Relaxed structures from a DFT study of Fe on Hf's site in free-standing monolayer 1T-HfSe2

They can include metastable forms and reference structures, such as a clean host or a free molecule. Learned potentials proposed many of the starting structures, and made any amorphous part.

A slab (FeHf35Se72, charge +1, net moment 5 μB), relaxed in r2SCAN+rVV10:
108
Lattice="22.5286 0 0 -11.2643 19.5103 0 0 0 19" pbc="T T F"
Se 1.874 1.087 7.832
Se 20.646 1.088 7.822
Se -7.475 17.323 7.85
Se 11.259 17.342 7.832
Se 5.673 1.11 7.925
Se 16.838 1.122 7.88
Se -0.014 4.288 7.944
Se 3.841 4.393 7.905
Se 14.932 4.386 7.926
Se 18.711 4.369 7.877
Se 9.379 13.981 7.899
Se 13.14 14.042 7.924
Se -5.609 14.071 7.929
Se -3.725 17.333 7.93
Se 7.546 17.38 7.946
Se 9.406 1.102 7.971
Se 13.138 1.089 7.964
Se 7.504 4.363 8.016
Se 11.224 4.361 7.993
Se -1.869 7.571 7.971
Se 1.898 7.573 8.02
Se 13.099 7.609 7.992
Se 16.889 7.589 7.963
Se -3.74 10.822 7.971
Se 0.017 10.824 7.998
Se 3.772 10.828 8.046
Se 11.237 10.829 8.014
Se 15.013 10.815 7.97
Se -1.851 14.076 7.97
Se 1.899 14.084 7.997
Se 5.654 14.08 8.019
Se 0.023 17.339 7.972
Se 3.775 17.345 7.972
Se 5.628 7.59 8.06
Se 9.359 7.602 8.05
Se 7.503 10.837 8.058
Fe -11.182 19.461 9.143
Hf 2.041 3.275 9.262
Hf 9.447 16.097 9.256
Hf 18.748 0.1 9.368
Hf 20.552 3.226 9.365
Hf 16.847 3.281 9.428
Hf -9.375 16.297 9.407
Hf -7.536 19.481 9.408
Hf 14.998 0.015 9.521
Hf 13.128 3.262 9.523
Hf -0.015 6.464 9.526
Hf 15.004 6.51 9.522
Hf 18.751 6.515 9.518
Hf -1.874 9.738 9.538
Hf -5.634 9.769 9.523
Hf -7.494 13.029 9.482
Hf -3.743 13 9.517
Hf -5.621 16.253 9.468
Hf -1.865 16.253 9.517
Hf 1.894 16.264 9.539
Hf 5.66 16.29 9.526
Hf -3.766 19.487 9.483
Hf -0.012 19.506 9.524
Hf 5.695 3.216 9.555
Hf 9.407 3.245 9.556
Hf 3.754 6.53 9.619
Hf 7.51 6.498 9.626
Hf 11.249 6.512 9.582
Hf 13.158 9.74 9.554
Hf 1.861 9.751 9.57
Hf 5.631 9.753 9.621
Hf 9.39 9.755 9.624
Hf 0.002 13.005 9.553
Hf 3.749 13.021 9.568
Hf 7.484 12.989 9.617
Hf 11.327 12.968 9.552
Se -9.411 18.44 10.891
Se 3.66 2.145 10.98
Se 18.669 2.231 10.98
Se -1.883 5.315 11.029
Se 1.843 5.26 11.03
Se 16.877 5.419 11.05
Se -7.522 15.198 11.01
Se 7.631 15.279 11.027
Se 11.234 15.267 10.976
Se -5.658 18.425 11.01
Se 5.722 18.483 11.03
Se -0.41 1.667 11.054
Se 7.495 2.128 11.099
Se 11.26 2.159 11.098
Se 15.011 2.186 11.051
Se 5.615 5.377 11.134
Se 9.392 5.401 11.145
Se 13.148 5.417 11.098
Se -3.756 8.647 11.085
Se -0.013 8.621 11.1
Se 11.283 8.676 11.144
Se 15.024 8.681 11.097
Se -5.63 11.93 11.067
Se -1.879 11.912 11.09
Se 1.878 11.923 11.121
Se 9.415 11.958 11.131
Se 13.168 11.956 11.097
Se -3.763 15.18 11.053
Se 0.01 15.182 11.09
Se 3.793 15.209 11.1
Se -1.881 18.421 11.068
Se 1.899 18.438 11.086
Se 9.623 19.04 11.054
Se 3.73 8.656 11.166
Se 7.505 8.674 11.178
Se 5.633 11.95 11.165

A slab (FeHf35Se72, charge +1, net moment 5 μB), relaxed in rev-vdW-DF2:
108
Lattice="22.4991 0 0 -11.2495 19.4848 0 0 0 19" pbc="T T F"
Se 16.853 1.089 7.812
Se 20.627 1.087 7.786
Se 14.976 4.342 7.844
Se 18.738 4.349 7.822
Se 7.535 17.304 7.843
Se 9.353 1.07 7.91
Se 13.117 1.077 7.87
Se 0.033 4.305 7.861
Se 3.733 4.285 7.917
Se 7.474 4.312 7.909
Se 11.228 4.331 7.878
Se -1.864 7.57 7.872
Se 1.884 7.554 7.886
Se 5.614 7.57 7.896
Se 9.363 7.584 7.888
Se 13.115 7.594 7.875
Se 16.878 7.589 7.871
Se -3.748 10.832 7.891
Se 0.009 10.818 7.877
Se 3.758 10.817 7.879
Se 7.507 10.846 7.891
Se 15.003 10.848 7.904
Se 11.253 10.854 7.902
Se -5.624 14.099 7.941
Se -1.878 14.075 7.9
Se 1.884 14.07 7.872
Se 5.647 14.071 7.873
Se 9.413 14.116 7.904
Se -3.776 17.315 7.943
Se -0.01 17.32 7.888
Se 3.756 17.323 7.86
Se 5.554 1.031 7.986
Se 13.137 14.156 7.977
Se -7.516 17.332 8.033
Se 11.315 17.462 8.028
Se 1.778 0.957 8.052
Hf 18.763 0.035 9.338
Fe 22.32 0.024 9.345
Hf 15.001 0.005 9.437
Hf 13.123 3.25 9.434
Hf 20.62 3.216 9.365
Hf 16.873 3.255 9.391
Hf 11.242 6.497 9.45
Hf 14.996 6.501 9.432
Hf 18.753 6.484 9.438
Hf -1.867 9.728 9.449
Hf 3.764 12.992 9.446
Hf 1.888 16.237 9.441
Hf 5.648 16.253 9.429
Hf 7.475 0.004 9.509
Hf 11.241 0.005 9.468
Hf 1.838 3.164 9.498
Hf 5.602 3.22 9.501
Hf 9.365 3.247 9.471
Hf 0.006 6.466 9.451
Hf 3.736 6.453 9.48
Hf 7.49 6.489 9.464
Hf -5.623 9.743 9.466
Hf 1.886 9.73 9.455
Hf 5.63 9.732 9.464
Hf 9.381 9.757 9.462
Hf 13.122 9.752 9.465
Hf -7.508 13.001 9.495
Hf -3.746 12.981 9.486
Hf 0.005 12.983 9.451
Hf 7.52 13.007 9.468
Hf 11.268 13.027 9.493
Hf -1.863 16.24 9.485
Hf 9.413 16.299 9.475
Hf -5.608 16.232 9.562
Hf -9.336 16.296 9.695
Hf -7.55 19.439 9.697
Se -0.061 2.004 10.931
Se 9.478 18.528 10.943
Se 11.261 2.171 11.032
Se 15.012 2.175 10.996
Se 18.739 2.158 10.958
Se -1.877 5.356 10.997
Se 9.378 5.418 11.038
Se 13.13 5.412 11.014
Se 16.875 5.397 10.998
Se -3.737 8.642 11.025
Se 0.005 8.641 11.023
Se 15.002 8.649 11.03
Se 3.754 8.659 11.036
Se 7.503 8.662 11.038
Se 11.251 8.661 11.035
Se -1.85 11.892 11.038
Se 1.891 11.903 11.023
Se 5.638 11.924 11.03
Se 9.373 11.914 11.048
Se 0.029 15.148 11.035
Se 3.771 15.164 11.012
Se 7.508 15.201 11.031
Se 1.903 18.401 11.021
Se 5.678 18.428 10.982
Se 3.735 2.206 11.129
Se 7.507 2.172 11.072
Se 1.852 5.394 11.05
Se 5.624 5.416 11.056
Se -5.608 11.89 11.058
Se 13.126 11.901 11.064
Se -3.708 15.132 11.086
Se 11.199 15.155 11.109
Se -1.847 18.397 11.061
Se -7.452 15.11 11.153
Se -9.363 18.386 11.214
Se -5.564 18.382 11.156

A slab (FeHf35Se72, net moment 6 μB), relaxed in rev-vdW-DF2:
108
Lattice="22.4991 0 0 -11.2495 19.4848 0 0 0 19" pbc="T T F"
Se 1.83 1.059 7.95
Se 5.614 1.075 7.918
Se 9.371 1.075 7.924
Se 13.128 1.074 7.924
Se 16.884 1.074 7.918
Se 20.666 1.059 7.947
Se 0.002 4.331 7.925
Se 3.736 4.323 7.921
Se 7.496 4.328 7.913
Se 11.25 4.327 7.914
Se 15.003 4.328 7.912
Se 18.762 4.326 7.918
Se -1.866 7.575 7.935
Se 1.867 7.576 7.935
Se 5.616 7.578 7.923
Se 9.372 7.579 7.914
Se 13.127 7.579 7.914
Se 16.883 7.579 7.924
Se -3.744 10.827 7.933
Se 0 10.824 7.94
Se 3.744 10.828 7.933
Se 7.495 10.832 7.923
Se 11.25 10.829 7.912
Se 15.005 10.832 7.923
Se -5.622 14.08 7.933
Se -1.875 14.073 7.939
Se 1.876 14.073 7.94
Se 5.622 14.081 7.935
Se 9.373 14.088 7.92
Se 13.126 14.086 7.918
Se -7.499 17.32 7.921
Se -3.755 17.314 7.934
Se 0 17.314 7.933
Se 3.756 17.314 7.935
Se 7.5 17.318 7.924
Se 11.248 17.371 7.949
Hf 3.685 0.001 9.498
Hf 7.472 0 9.5
Hf 11.25 0 9.5
Hf 15.028 0 9.5
Hf 18.815 0.001 9.498
Hf -1.843 3.191 9.499
Hf 1.841 3.192 9.505
Hf 5.604 3.236 9.479
Hf 9.368 3.242 9.486
Hf 13.131 3.241 9.485
Hf 16.895 3.236 9.477
Hf -3.736 6.471 9.501
Hf 0 6.471 9.523
Hf 3.736 6.471 9.5
Hf 7.491 6.492 9.485
Hf 11.25 6.495 9.486
Hf 15.008 6.492 9.485
Hf -5.625 9.742 9.5
Hf -1.877 9.734 9.514
Hf 1.877 9.734 9.514
Hf 5.625 9.742 9.499
Hf 9.373 9.751 9.485
Hf 13.126 9.751 9.485
Hf -7.513 13.014 9.499
Hf -3.758 12.993 9.513
Hf 0 12.99 9.513
Hf 3.759 12.993 9.514
Hf 7.514 13.014 9.499
Hf 11.249 13.013 9.478
Hf -5.645 16.249 9.52
Hf -1.881 16.243 9.513
Hf 1.882 16.244 9.514
Hf 5.645 16.25 9.523
Hf -9.407 16.293 9.497
Hf 9.406 16.295 9.504
Fe -11.24 19.479 9.501
Se -9.419 18.428 11.049
Se -0.001 2.116 11.053
Se 3.752 2.164 11.078
Se 7.495 2.171 11.065
Se 11.25 2.171 11.066
Se 15.005 2.171 11.065
Se 18.748 2.166 11.076
Se -1.877 5.398 11.081
Se 1.878 5.4 11.083
Se 5.627 5.405 11.065
Se 9.374 5.412 11.06
Se 13.125 5.412 11.059
Se 16.872 5.404 11.065
Se -3.755 8.653 11.077
Se 0 8.657 11.088
Se 3.756 8.653 11.076
Se 7.505 8.657 11.066
Se 11.25 8.661 11.059
Se 14.994 8.657 11.066
Se -5.634 11.907 11.076
Se -1.877 11.907 11.085
Se 1.877 11.906 11.086
Se 5.634 11.906 11.075
Se 9.383 11.909 11.065
Se 13.117 11.909 11.065
Se -7.513 15.161 11.079
Se -3.754 15.157 11.086
Se 0 15.157 11.085
Se 3.753 15.157 11.087
Se 7.512 15.159 11.082
Se 11.252 15.154 11.077
Se -5.637 18.411 11.079
Se -1.879 18.41 11.076
Se 1.878 18.41 11.076
Se 5.636 18.411 11.081
Se 9.416 18.428 11.053

A slab (FeHf35Se72, charge -1, net moment 5 μB), relaxed in rev-vdW-DF2:
108
Lattice="22.4991 0 0 -11.2495 19.4848 0 0 0 19" pbc="T T F"
Se 5.612 1.071 7.925
Se 9.37 1.069 7.926
Se 13.129 1.068 7.925
Se 16.886 1.068 7.922
Se 0.002 4.332 7.93
Se 3.735 4.324 7.923
Se 7.494 4.326 7.909
Se 11.248 4.324 7.904
Se 15.004 4.324 7.902
Se 18.765 4.323 7.917
Se -1.863 7.577 7.938
Se 1.866 7.578 7.942
Se 5.612 7.581 7.924
Se 9.369 7.58 7.904
Se 13.127 7.579 7.899
Se 16.887 7.579 7.914
Se -3.74 10.831 7.935
Se 3.742 10.831 7.944
Se 7.49 10.836 7.925
Se 11.248 10.833 7.904
Se 15.007 10.836 7.916
Se -5.62 14.083 7.94
Se 5.619 14.082 7.948
Se 9.37 14.089 7.925
Se 13.126 14.091 7.921
Se -7.498 17.319 7.933
Se -3.754 17.312 7.945
Se 0.001 17.31 7.945
Se 3.755 17.31 7.948
Se 7.497 17.317 7.936
Se 1.832 1.057 7.957
Se 20.667 1.056 7.955
Se 0.002 10.826 7.95
Se -1.873 14.074 7.951
Se 1.876 14.073 7.956
Se 11.249 17.369 7.958
Hf 3.683 0 9.508
Hf 7.471 0 9.506
Hf 11.25 0 9.504
Hf 15.028 0 9.506
Hf 18.815 0.001 9.506
Hf -1.841 3.189 9.502
Hf 1.841 3.189 9.505
Hf 5.604 3.235 9.478
Hf 9.368 3.241 9.479
Hf 13.131 3.241 9.476
Hf 16.895 3.236 9.471
Hf -3.735 6.47 9.495
Hf 0 6.471 9.528
Hf 3.735 6.47 9.503
Hf 7.491 6.492 9.477
Hf 11.25 6.495 9.47
Hf 15.008 6.493 9.469
Hf -5.625 9.742 9.491
Hf -1.877 9.734 9.518
Hf 1.877 9.734 9.524
Hf 5.625 9.742 9.503
Hf 9.373 9.751 9.476
Hf 13.126 9.752 9.47
Hf -7.514 13.015 9.497
Hf -3.758 12.993 9.519
Hf 0 12.99 9.526
Hf 3.758 12.992 9.529
Hf 7.514 13.015 9.506
Hf 11.249 13.014 9.476
Hf -5.646 16.249 9.531
Hf -1.882 16.243 9.526
Hf 1.881 16.243 9.529
Hf 5.645 16.249 9.537
Hf -9.408 16.294 9.507
Hf 9.406 16.295 9.509
Fe -11.251 19.483 9.51
Se 9.377 5.414 11.047
Se 13.125 5.415 11.043
Se 11.252 8.659 11.044
Se -0.001 2.118 11.056
Se 3.753 2.167 11.08
Se 7.497 2.174 11.064
Se 11.251 2.176 11.06
Se 15.004 2.176 11.06
Se 18.745 2.169 11.076
Se -1.881 5.399 11.081
Se 1.878 5.399 11.085
Se 5.631 5.406 11.062
Se 16.868 5.406 11.054
Se -3.76 8.652 11.071
Se -0.002 8.655 11.093
Se 3.758 8.651 11.08
Se 7.51 8.655 11.06
Se 14.992 8.655 11.051
Se -5.636 11.902 11.072
Se -1.88 11.904 11.092
Se 1.876 11.904 11.097
Se 5.637 11.903 11.083
Se 9.386 11.905 11.062
Se 13.117 11.904 11.057
Se 11.251 15.149 11.08
Se -7.513 15.156 11.085
Se -3.754 15.155 11.095
Se -0.001 15.157 11.098
Se 3.753 15.157 11.101
Se 7.515 15.158 11.091
Se -9.417 18.426 11.059
Se -5.635 18.411 11.088
Se -1.878 18.413 11.082
Se 1.878 18.414 11.083
Se 5.636 18.414 11.089
Se 9.416 18.427 11.06

A slab (FeHf35Se72, charge -2, net moment 4 μB), relaxed in rev-vdW-DF2:
108
Lattice="22.4991 0 0 -11.2495 19.4848 0 0 0 19" pbc="T T F"
Se 1.839 1.073 7.933
Se 5.608 1.064 7.919
Se 9.369 1.065 7.921
Se 13.128 1.065 7.919
Se 16.886 1.065 7.911
Se 20.655 1.068 7.903
Se 0.002 4.342 7.914
Se 3.737 4.332 7.912
Se 7.494 4.326 7.899
Se 11.25 4.324 7.897
Se 15.007 4.326 7.895
Se 18.766 4.333 7.907
Se -1.863 7.583 7.943
Se 1.863 7.582 7.944
Se 5.611 7.583 7.92
Se 9.37 7.58 7.899
Se 13.129 7.579 7.898
Se 16.889 7.584 7.919
Se -3.739 10.834 7.947
Se 3.739 10.833 7.946
Se 7.488 10.835 7.922
Se 11.25 10.832 7.902
Se 15.011 10.837 7.922
Se 5.617 14.083 7.947
Se 9.368 14.086 7.92
Se 13.131 14.095 7.924
Se -7.504 17.319 7.933
Se -0.002 17.306 7.946
Se 3.755 17.306 7.945
Se 7.497 17.313 7.923
Se 11.244 17.359 7.948
Se -0.001 10.828 7.961
Se -5.618 14.087 7.951
Se -1.876 14.074 7.963
Se 1.873 14.074 7.962
Se -3.76 17.306 7.95
Fe 0 0 9.5
Hf 7.447 0.002 9.501
Hf 11.25 0 9.5
Hf 15.053 -0.001 9.498
Hf 18.871 0.005 9.489
Hf 1.829 3.171 9.491
Hf 5.587 3.222 9.461
Hf 9.362 3.234 9.464
Hf 13.136 3.232 9.464
Hf 16.91 3.224 9.452
Hf 20.673 3.156 9.48
Hf -3.726 6.456 9.497
Hf -0.001 6.456 9.532
Hf 3.73 6.46 9.499
Hf 7.487 6.486 9.469
Hf 11.252 6.491 9.463
Hf 15.015 6.489 9.466
Hf -5.625 9.743 9.5
Hf -1.879 9.729 9.532
Hf 1.876 9.731 9.529
Hf 5.625 9.743 9.5
Hf 9.373 9.754 9.47
Hf 13.128 9.756 9.469
Hf -7.523 13.029 9.503
Hf -3.765 12.997 9.534
Hf -0.002 12.994 9.537
Hf 3.762 12.999 9.531
Hf 7.519 13.025 9.501
Hf 11.25 13.029 9.468
Hf -9.424 16.329 9.52
Hf -5.661 16.261 9.548
Hf -1.887 16.252 9.536
Hf 1.887 16.251 9.535
Hf 5.662 16.263 9.539
Hf 9.42 16.314 9.509
Hf -7.621 19.48 9.511
Se 15.01 2.179 11.05
Se 9.377 5.411 11.038
Se 13.125 5.411 11.037
Se 16.868 5.398 11.049
Se 11.251 8.656 11.039
Se 0.006 2.126 11.052
Se 3.752 2.172 11.077
Se 7.494 2.179 11.054
Se 11.251 2.179 11.053
Se 18.754 2.166 11.067
Se -1.881 5.39 11.076
Se 1.881 5.399 11.08
Se 5.633 5.402 11.053
Se -3.761 8.648 11.078
Se 0 8.653 11.098
Se 3.761 8.65 11.078
Se 7.511 8.652 11.054
Se 14.989 8.651 11.054
Se -5.64 11.901 11.081
Se -1.88 11.906 11.102
Se 1.879 11.905 11.1
Se 5.638 11.901 11.08
Se 9.387 11.903 11.056
Se 13.112 11.902 11.057
Se 11.248 15.143 11.086
Se -7.516 15.152 11.093
Se -3.757 15.159 11.105
Se -0.001 15.161 11.103
Se 3.755 15.159 11.101
Se 7.512 15.153 11.088
Se -9.405 18.416 11.097
Se -5.636 18.42 11.089
Se -1.878 18.42 11.08
Se 1.88 18.42 11.078
Se 5.642 18.421 11.081
Se 9.411 18.413 11.067
